Computed values

When CsLiSe (space group Cmcm, No. 63) is calculated with DFT (PBEsol), the CBM effective mass is 0.32 m₀.
We ran DFT (PBEsol) on PbMn2F6 (space group P-31m) and found that its CBM effective mass is 0.63 m₀.
When SnO$_2$ (space group Fd$\bar{3}$m, No. 227) is calculated with DFT (PBEsol), the CBM effective mass is 0.32 m₀. In the lab, SnO2 (rutile, P42/mnm) shows an electron mass of 0.24 m_e.
When LaSc$_3$S$_6$ (space group Imm2, No. 44) is calculated with r2SCAN meta-GGA, the CBM effective mass is 0.70 m₀.